Crystal, Symmetry, System, Theory, Remark, Result
Pd3Ni3Ge2Si, "P-62m, no. 189", "(10-10) face, 10.7 Å thick layer", r2SCAN+rVV10, -, work function 4.73 eV
AgCu4Al3, "P3m1, no. 156", -, r²SCAN, -, lattice constant a 2.752 Å; lattice constant c 16.79 Å
YScFe2CGe2, Cm, "(010) surface, 7.7 Å film", PBEsol, -, work function 4.26 eV
YRh2Sn, "P6_3/mmc, no. 194", -, r2SCAN+D3(BJ), -, formation energy -0.81 eV/atom
LaY2In, "I-4m2, no. 119", -, r2SCAN+SOC, doubtful: it includes the strain energy of another functional's geometry, formation energy -0.32 eV/atom
MgNi2P2, "I4/mmm, no. 139", "Co-on-Ni substitution (Co_Ni), on 1 of 10 sublattice sites", PBEsol+DMFT, -, largest lasting moment of a d shell in the paramagnet 0.208 μB; largest instantaneous moment of a d shell 1.345 μB
Y2CoSi2, "C2/m, no. 12", -, PBEsol, -, calculated band gap 0.00 eV
Cs2PdTe2, "Immm, no. 71", "(0 1 0) face, 12.3 Å thick layer", HSE06, -, ionization potential 4.04 eV
scheelite-type BaWO4, "I4_1/a, no. 88", "(0 0 1) face, 6.3 Å thick layer", r²SCAN, -, surface energy 0.43 J/m2
Cd4Hg2SeTe5, "P3m1, no. 156", "neutral Te vacancy (V_Te) (site 1 of 5), 36-atom supercell, elemental reference states", HSE06, -, formation energy 1.50 eV
Y6Bi3TeSe2, C2/m, "(010) surface, 6.4 Å film", r²SCAN, -, surface energy 0.99 J/m2
Zr4RuRh, "P4/mmm, no. 123", "(1 0 1) face, 15.6 Å thick layer", OFR2, doubtful: it includes the strain energy of another functional's geometry, surface energy 2.04 J/m2
Sr2MgS3, "P-3m1, no. 164", "(10-10) face, 10.5 Å thick layer", HISS, -, ionization potential 5.30 eV
U2Ir2Sn, "P4/mbm, no. 127", -, HSEsol, -, density of states within about 0.2 eV of the Fermi level 0.551 states/eV per atom; spin polarisation near the Fermi level 28.76 %; largest spin moment on one atom 1.886 μB
ZrPd5Ga, "P4/mmm, no. 123", "neutral Zr vacancy (V_Zr), 28-atom supercell", r²SCAN, -, mean outward shift of the defect site's first shell of neighbours -0.035 Å; largest shift of a host atom 0.055 Å
Sc6Ge2PS3, "C2/m, no. 12", "neutral Ge vacancy (V_Ge), 36-atom supercell", optPBE-vdW, -, density of states within about 0.4 eV of the Fermi level 0.341 states/eV per atom